First-principles data

[harmonic transition-state theory on RPBE//rev-vdW-DF2] surface reaction CHCHCCHCH_ads → CHCHCCHC_ads + H_ads on single-crystal Rh(100): log10 k_fwd (s⁻¹) at 200 °C = 3.4, log10 k_fwd (s⁻¹) at 300 °C = 5.2, log10 k_fwd (s⁻¹) at 400 °C = 6.4, log10 of the reverse reaction rate per site in s⁻¹ at unit coverages and 300 °C = 7.5
[harmonic transition-state theory on RPBE//rev-vdW-DF2] surface reaction BH2I_ads → BHI_ads + H_ads on single-crystal Mo(111) (remark: the path may rise further; only an estimate, as no saddle converged; a reactant or product has no intact minimum; further bonds break past the saddle): log10 k_fwd (s⁻¹) at 200 °C = 12.3, log10 k_fwd (s⁻¹) at 300 °C = 12.3, log10 k_fwd (s⁻¹) at 400 °C = 12.4, log10 of the probability of reaction per surface impingement from the gas at 300 °C = -2.2
[harmonic transition-state theory on RPBE//rev-vdW-DF2] the reaction IrCl3* → IrCl2* + Cl* on Ir(111) precovered with 4.8 C2H5 per nm², 1.03 nm² cell (remark: the layer rearranges into a higher form than its reference, and a lower one may exist; may be too fast, as any rise to the separated fragments isn't counted): log10 k_fwd (s⁻¹) at 200 °C = 7.8, log10 k_fwd (s⁻¹) at 300 °C = 8.7, log10 k_fwd (s⁻¹) at 400 °C = 9.3, log10(s_r) at 300 °C, with s_r the reactive sticking coefficient without blocking by the layer = -0.2
[harmonic transition-state theory on RPBE//rev-vdW-DF2] the reaction Ru(CH2CHCHCH2)(PhEt)* + O* → Ru(CH2CHCHCH)(PhEt)* + OH* on Ru(10-15) precovered with 5.9 O per nm², 1.69 nm² cell, PhEt: ethylbenzene (remark: the layer rearranges into a higher form than its reference, and a lower one may exist; the search may have missed a lower arrangement of the layer; may be too fast, as any rise to the separated fragments isn't counted): lg(k_f/s⁻¹) at 200 °C, site-normalised, unit coverages = -2.9, lg(k_f/s⁻¹) at 300 °C, site-normalised, unit coverages = -0.2, lg(k_f/s⁻¹) at 400 °C, site-normalised, unit coverages = 1.7